Computed values

DFT-PBEsol run on orthorhombic nickel monogermanide(0 0 1) surface [Pnma, no. 62], 5.8 Å thick film finished: density of states within about 0.2 eV of the Fermi level = 0.569 states/eV per atom
DFT-PBE run on Ru2HgSi [P4/mmm], (110) surface, 8.3 Å film finished: density of states within about 0.2 eV of the Fermi level = 1.050 states/eV per atom
DFT (r2SCAN) run on Zr₃CN₂(0 1 0) surface [Immm, no. 71], 4.6 Å thick film finished: density of states within about 0.2 eV of the Fermi level = 0.453 states/eV per atom
DFT-PBEsol run on ThCr2Si2-type BaPd₂As₂ finished: density of states within about 0.2 eV of the Fermi level = 0.434 states/eV per atom
DFT-PBEsol run on ordered TaAs₀.₅P₀.₅(0 1 0) surface [Imm2, no. 44], 5.1 Å thick film finished: density of states within about 0.2 eV of the Fermi level = 0.826 states/eV per atom
DFT-PBEsol run on HfZrTiN₃(112̄0) surface [P3m1, no. 156], 9.4 Å thick film finished: density of states within about 0.2 eV of the Fermi level = 0.357 states/eV per atom
DFT-PBE run on ZrVSi [P4/nmm, no. 129] finished: density of states within about 0.2 eV of the Fermi level = 0.501 states/eV per atom
r2SCAN+D3(BJ) run on hcp caesium(0001) surface, 8.8 Å thick film finished: density of states within about 0.2 eV of the Fermi level = 1.126 states/eV per atom
DFT-PBE run on CrFeCoSi(1 1 0) surface [F4̄3m, no. 216], 8.0 Å thick film (remark: doubtful) finished: density of states within about 0.2 eV of the Fermi level = 0.984 states/eV per atom, spin polarisation near the Fermi level = 1.86 %, largest spin moment on one atom = 2.432 μB
DFT-PBEsol run on PtAu [R-3m], (10-10) surface, 5.7 Å film finished: density of states within about 0.2 eV of the Fermi level = 1.032 states/eV per atom
DFT (LDA) run on GaBSb₂ [R3m, no. 160] (remark: doubtful) finished: density of states within about 0.2 eV of the Fermi level = 0.065 states/eV per atom
DFT (LDA) run on tungsten(IV) telluride (WTe₂) [Pmn2₁, no. 31], 2D sheet, layer count 2 finished: density of states within about 0.2 eV of the Fermi level = 0.201 states/eV per atom
PBE+rVV10L run on LiNiSSe(112̄0) surface [P3m1, no. 156], 5.2 Å thick film finished: density of states within about 0.2 eV of the Fermi level = 0.708 states/eV per atom
BLYP run on Ru2Rh [C2/m] finished: density of states within about 0.2 eV of the Fermi level = 0.993 states/eV per atom
PBE+D3(BJ) run on AlVSe4 [P2/m], sheet, 2 layers (remark: doubtful) finished: density of states within about 0.2 eV of the Fermi level = 0.356 states/eV per atom
DFT (r2SCAN) run on PtNiAl₂(1 0 0) surface [I4/mmm, no. 139], 8.3 Å thick film finished: density of states within about 0.2 eV of the Fermi level = 0.333 states/eV per atom
DFT (LDA) run on ordered W₀.₅Mo₀.₅GeSi(1 1 0) surface [P4mm, no. 99], 9.3 Å thick film finished: density of states within about 0.2 eV of the Fermi level = 0.623 states/eV per atom
DFT-PBEsol run on Al₂Cu, (110)-cut slab, thickness ≈ 8 Å, Ru substituted for the outermost Al (remark: doubtful) finished: density of states within about 0.2 eV of the Fermi level = 0.972 states/eV per atom
vdW-DF run on ordered Hf₀.₂₅Zr₀.₇₅N(112̄0) surface [P6̄m2, no. 187], 6.3 Å thick film finished: density of states within about 0.2 eV of the Fermi level = 0.580 states/eV per atom
DFT-PBEsol run on nickel monosilicide (NiSi) [Pmmn, no. 59] finished: density of states within about 0.2 eV of the Fermi level = 0.272 states/eV per atom, mean Fermi velocity = 5.797 10⁵ m/s
DFT-PBE run on NbMoSe₄ [Cm, no. 8], 2D sheet, 1-layer finished: density of states within about 0.2 eV of the Fermi level = 0.677 states/eV per atom
AM05 run on CoNiGeSi(0 1 0) surface [Pmc2₁, no. 26], 5.9 Å thick film finished: density of states within about 0.2 eV of the Fermi level = 0.535 states/eV per atom
optB88-vdW run on MgZr(112̄0) surface [R3̄m, no. 166], 6.1 Å thick film finished: density of states within about 0.2 eV of the Fermi level = 1.153 states/eV per atom
DFT-PBE run on ordered NiGe₀.₅Si₀.₅, (100)-cut slab, thickness ≈ 9 Å, Ti substituted for the outermost Ge finished: density of states within about 0.2 eV of the Fermi level = 0.490 states/eV per atom